Calculated properties

- α-cristobalite SiO2(101) with 4.9 Si-H per nm², etch step (*O)3SiH + HF(g) → (*O)2SiHF + *OH (HF breaking the Si-O back bond), 1.63 nm² cell: HSE06-D3(BJ)//r2SCAN+rVV10 with a ωB97M-V cluster correction (remark: not checked against measurements) E_ads of the reactant (negative if bound) -0.27 eV, product energy relative to the separated reactants 0.09 eV
- otherwise H-covered 4H-SiC(000-1), reaction C2H2(g) → C2H2* (addition to dangling bonds; one C atom bonds to the bare site) at a bare C atom, a neighbouring C bears H, 0.98 nm² cell: HSE06-D3(BJ)//r2SCAN+rVV10 with a ωB97M-V cluster correction (remark: not checked against measurements) reactant adsorption energy (negative if bound) -0.25 eV, reaction energy from separated reactants to product -1.27 eV